Calculated properties

According to r2SCAN-D4//ωB97X-D3(BJ), the gas-phase ion-pair formation e⁻ + InMe2Ph → InMePh⁺ + CH3⁻ + e⁻ (remark: not checked against measurements) has a thermochemical threshold energy at 0 K of 8.40 eV.
At the CCSD(T)//ωB97X-D3(BJ) level, the gas-phase dissociative electron attachment e⁻ + ZnMe(NSi2H6) → ZnMe + NSi2H6⁻ (remark: not checked against measurements) shows a thermochemical threshold energy at 0 K of 1.29 eV.
At the r2SCAN-D4//ωB97X-D3(BJ) level, the gas-phase dissociative ionization e⁻ + HMe-amd → CH3NHCNCH3⁺ + CH3 + 2 e⁻ (parent molecule: N,N'-dimethylacetamidine) shows a thermochemical threshold energy at 0 K of 9.30 eV.
At the ωB97M-V//ωB97X-D3(BJ) level, the gas-phase ion-pair formation e⁻ + O2 → O⁺ + O⁻ + e⁻ (parent molecule: oxygen) (remark: not checked against measurements; unsure, as CCSD(T) disagrees) shows a thermochemical threshold energy at 0 K of 17.53 eV.
At the r2SCAN-D4//ωB97X-D3(BJ) level, dissociative electron attachment to gas-phase WO2(OH)2 yielding O⁻ and WO(OH)2 (remark: not checked against measurements) shows a thermochemical threshold energy at 0 K of 5.89 eV.
At the B2GP-PLYP-D3(BJ)//ωB97X-D3(BJ) level, the electron-impact fragmentation of RuO2F gas into the cation RuO2⁺ and the atomic anion F⁻ (remark: not checked against measurements) shows a thermochemical threshold energy at 0 K of 10.90 eV.
According to r2SCAN-D4//ωB97X-D3(BJ), the gas-phase dissociative ionization e⁻ + V(O)Me2 → VMe2 + O⁺ + 2 e⁻ (remark: not checked against measurements) has a thermochemical threshold energy at 0 K of 20.56 eV.
At the B2GP-PLYP-D3(BJ)//ωB97X-D3(BJ) level, the gas-phase dissociative ionization e⁻ + MoCl4(NCMe)2 → MoCl4(NCMe)⁺ + MeCN + 2 e⁻ (NCMe: acetonitrile) (remark: not checked against measurements) shows a thermochemical threshold energy at 0 K of 8.43 eV.
According to PBE0-D3(BJ)//ωB97X-D3(BJ), the gas-phase dissociative electron attachment e⁻ + SeMe(SiH3) → SeMe⁻ + SiH3 (remark: not checked against measurements) has a thermochemical threshold energy at 0 K of 1.43 eV.
At the r2SCAN-D4//ωB97X-D3(BJ) level, dissociative electron capture by gaseous YCl2 to give YCl⁻ and atomic chlorine (remark: not checked against measurements) shows a thermochemical threshold energy at 0 K of 4.36 eV.
According to PBE0-D3(BJ)//ωB97X-D3(BJ), O⁺ fragment ion production via e⁻ + SO2F → SOF + O⁺ + 2e⁻ in the gas phase (remark: not checked against measurements) has a thermochemical threshold energy at 0 K of 17.51 eV.
According to ωB97M-V//ωB97X-D3(BJ), the gas-phase ion-pair formation e⁻ + MoO2(acac) → MoO2⁺ + acac⁻ + e⁻ (acac: acetylacetonato) (remark: not checked against measurements) has a thermochemical threshold energy at 0 K of 11.14 eV.
At the B2GP-PLYP-D3(BJ)//ωB97X-D3(BJ) level, dissociative electron attachment to gas-phase CBr3 yielding Br⁻ and CBr2 (remark: not checked against measurements) shows a thermochemical threshold energy at 0 K of -0.87 eV.
At the CCSD(T)//ωB97X-D3(BJ) level, the gas-phase dissociative ionization e⁻ + GeHMeCl → GeMeCl⁺ + H + 2 e⁻ (remark: not checked against measurements) shows a thermochemical threshold energy at 0 K of 10.70 eV.
At the CCSD(T)//ωB97X-D3(BJ) level, the gas-phase dissociative ionization e⁻ + SbHMe → SbMe⁺ + H + 2 e⁻ (remark: not checked against measurements) shows a thermochemical threshold energy at 0 K of 10.54 eV.
According to B2GP-PLYP-D3(BJ)//ωB97X-D3(BJ), the gas-phase dissociative ionization e⁻ + SiMe3F → SiMe2F + CH3⁺ + 2 e⁻ (remark: not checked against measurements) has a thermochemical threshold energy at 0 K of 13.73 eV.
At the B2GP-PLYP-D3(BJ)//ωB97X-D3(BJ) level, the gas-phase dissociative ionization e⁻ + MoF5(SH) → MoF4(SH) + F⁺ + 2 e⁻ (remark: not checked against measurements) shows a thermochemical threshold energy at 0 K of 20.51 eV.
According to PBE0-D3(BJ)//ωB97X-D3(BJ), the gas-phase dissociative electron attachment e⁻ + ReO(OMe) → ReO + OCH3⁻ (remark: not checked against measurements; a ground state's spin is unsure; lacks the spin-orbit correction) has a thermochemical threshold energy at 0 K of 3.21 eV.
According to B2GP-PLYP-D3(BJ)//ωB97X-D3(BJ), the gas-phase dissociative ionization e⁻ + SnOI2 → SnI2 + O⁺ + 2 e⁻ (remark: not checked against measurements) has a thermochemical threshold energy at 0 K of 16.20 eV.
According to B2GP-PLYP-D3(BJ)//ωB97X-D3(BJ), dissociative electron capture by gaseous FeH2(CO)2 to give FeH(CO)2⁻ and atomic hydrogen (remark: not checked against measurements) has a thermochemical threshold energy at 0 K of 1.12 eV.
According to B2GP-PLYP-D3(BJ)//ωB97X-D3(BJ), the electron-impact fragmentation of RuI2(CO)3 gas into the cation RuI(CO)3⁺ and the atomic anion I⁻ (remark: not checked against measurements) has a thermochemical threshold energy at 0 K of 7.04 eV.
According to r2SCAN-D4//ωB97X-D3(BJ), the gas-phase ion-pair formation e⁻ + ZnCl(OMe) → Zn(OMe)⁺ + Cl⁻ + e⁻ (remark: not checked against measurements) has a thermochemical threshold energy at 0 K of 9.34 eV.
According to B2GP-PLYP-D3(BJ)//ωB97X-D3(BJ), H⁺ fragment ion production via e⁻ + HfH2Cl → HfHCl + H⁺ + 2e⁻ in the gas phase (remark: not checked against measurements) has a thermochemical threshold energy at 0 K of 16.70 eV.
According to B2GP-PLYP-D3(BJ)//ωB97X-D3(BJ), the gas-phase dissociative ionization e⁻ + Si(vinyl)F → Si(vinyl)⁺ + F + 2 e⁻ (remark: not checked against measurements) has a thermochemical threshold energy at 0 K of 12.99 eV.
According to PBE0-D3(BJ)//ωB97X-D3(BJ), the gas-phase ion-pair formation e⁻ + Mo(C6H6)(CO)2 → Mo(CO)2⁻ + C6H6⁺ + e⁻ (remark: not checked against measurements) has a thermochemical threshold energy at 0 K of 10.68 eV.
According to B2GP-PLYP-D3(BJ)//ωB97X-D3(BJ), dissociative electron attachment to gas-phase GaCl2(NH2) producing GaCl2⁻ and NH2 (remark: not checked against measurements) has a thermochemical threshold energy at 0 K of 0.66 eV.
According to r2SCAN-D4//ωB97X-D3(BJ), the gas-phase dissociative ionization e⁻ + Ti(iPr)Cl3 → TiCl3⁺ + iPr + 2 e⁻ (remark: not checked against measurements) has a thermochemical threshold energy at 0 K of 10.71 eV.
According to CCSD(T)//ωB97X-D3(BJ), the gas-phase ion-pair formation e⁻ + CH3CF=CH2 → CH2=CF⁻ + CH3⁺ + e⁻ (parent molecule: 2-fluoropropene) (remark: not checked against measurements) has a thermochemical threshold energy at 0 K of 12.81 eV.
At the B2GP-PLYP-D3(BJ)//ωB97X-D3(BJ) level, the electron-impact fragmentation of MoOClBr gas into the cation MoClBr⁺ and the atomic anion O⁻ (remark: not checked against measurements) shows a thermochemical threshold energy at 0 K of 13.95 eV.
According to PBE0-D3(BJ)//ωB97X-D3(BJ), the gas-phase dissociative ionization e⁻ + Sr(C5Me5)2 → Sr(C5Me5)⁺ + C5Me5 + 2 e⁻ (remark: not checked against measurements) has a thermochemical threshold energy at 0 K of 7.88 eV.
According to ωB97M-V//ωB97X-D3(BJ), the gas-phase dissociative electron attachment e⁻ + AsH2(iPr) → AsH(iPr) + H⁻ (remark: not checked against measurements) has a thermochemical threshold energy at 0 K of 2.31 eV.
According to PBE0-D3(BJ)//ωB97X-D3(BJ), dissociative electron capture by gaseous AsF2Cl to give AsFCl⁻ and atomic fluorine (remark: not checked against measurements) has a thermochemical threshold energy at 0 K of 3.22 eV.